[HSE12] MgTiF6 [P-31c], Bi substituting for Ti, 1 in 6: calculated largest energy gap near the Fermi level = 2.704 eV, calculated HOMO-LUMO gap = 2.024 eV, total spin magnetic moment of the cell = 1 μ_B, largest local magnetic moment (spin contribution) = 0.286 μ_B
[TASK] Al₃Hf₂Ni [#194], point defect Mo_Hf, on 1 of 12 sublattice sites: near-Fermi-level density of states (DOS, window half-width ≈ 0.4 eV) = 0.642 states/eV per atom
[r²SCAN] MgPt6Sn [P4/mmm], neutral Mg vacancy, 32-atom cell: near-Fermi-level density of states (DOS, window half-width ≈ 0.4 eV) = 0.652 states/eV per atom
[GGA-PBEsol] Al₃As₃GaSb [#38], point defect In_Ga, In doping level: 12.5%: calculated HOMO-LUMO gap = 0.151 eV
[DFT-LDA] Ga₆SSe₅, 2D slab (remark: doubtful): ionization potential (IP) = 5.92 eV
[r²SCAN+rVV10] BaZnIn3 [I4mm], (100) surface, 7.1 Å film: surface energy γ = 0.86 J m-2
[GGA-PBEsol] CrPt [#123]: lattice parameter a = 2.631 Å, lattice parameter c = 3.801 Å, crystal density = 15.60 g/cm³, mean nearest-neighbor separation = 2.631 Å, average distance from Cr to its 12 nearest neighbors = 2.650 Å
[GGA-PBEsol] tetragonal perovskite O₃PbTi, point defect Ir_Pb, on 1 of 8 sublattice sites: total spin magnetic moment of the cell = 1 μ_B, largest local magnetic moment (spin contribution) = 0.524 μ_B
[GGA-PBEsol] GeMnNV₂ [#140]: crystal density = 7.042 g/cm³, mean nearest-neighbor separation = 2.061 Å, lattice parameter a = 5.348 Å, lattice parameter c = 8.030 Å, average distance from V to its 2 nearest neighbors = 1.932 Å
[MS-PBEl] Cs₂Li₂O₄Si [#2] (remark: doubtful: it includes the strain energy of another functional's geometry): heat of formation = -2.14 eV atom⁻¹
[PBEsol+D3] ClCuSe₂ [#14], 2D slab, 3L: E_vac − E_CBM = 4.89 eV
[HSE] Cu₄ZnZr [#216], neutral point defect V_Cu, 24-atom supercell, elemental reference states (remark: doubtful: it includes the strain energy of another functional's geometry): formation enthalpy = 1.06 eV
[GGA-PBEsol] SrCu12 [C2/m], neutral Cu vacancy (10-fold site), 26-atom cell, Cu-rich: formation enthalpy = 1.22 eV
[vdW-DF2] Al₂CuNi [#225]: calculated VBM–CBM gap = 0.00 eV
[WC] CuLa₄Zn [#123]: near-Fermi-level density of states (DOS, window half-width ≈ 0.2 eV) = 1.249 states/eV per atom
[vdW-DF2] As₂TaW [#31]: near-Fermi-level density of states (DOS, window half-width ≈ 0.4 eV) = 0.410 states/eV per atom
[HISS] F₃InMn(1 0 0) slab [#40], 8.1 Å thin film (remark: not the ground state): total magnetic moment per atom = 1.00 μB/atom
[r²SCAN] IrNi6Cu2Ag3 [Immm] (remark: doubtful): heat of formation = 0.26 eV atom⁻¹
[optB88-vdW] Ca4Ag2InGa [R-3m], Zn substituting for Ga, 1 in 4 (remark: doubtful: it includes the strain energy of another functional's geometry): ΔE_sub = 0.59 eV
[PET-OMAD-S (machine-learned potential)] AlNb₂Sc [#123], point defect Ti_Sc, on 1 of 8 sublattice sites: ΔE_sub = -0.19 eV
[HSE] Li2FeAlO4 [Pmn21], neutral O vacancy (site 1 of 3), 32-atom cell: calculated HOMO-LUMO gap = 1.262 eV, total spin magnetic moment of the cell = 18 μ_B, largest local magnetic moment (spin contribution) = 4.134 μ_B
[r²SCAN+SOC] N₃Ta₂W [#187], neutral point defect V_W, 24-atom supercell, elemental reference states (remark: doubtful: it includes the strain energy of another functional's geometry): formation enthalpy = -0.47 eV
[GGA-PBEsol] SbSe₃Te₄Y₈ [#166]: near-Fermi-level density of states (DOS, window half-width ≈ 0.4 eV) = 0.441 states/eV per atom
[GGA-PBEsol] Cs2PbTe2 [C2/c], P substituting for Te, 1 in 12: total spin magnetic moment of the cell = 1 μ_B, largest local magnetic moment (spin contribution) = 0.183 μ_B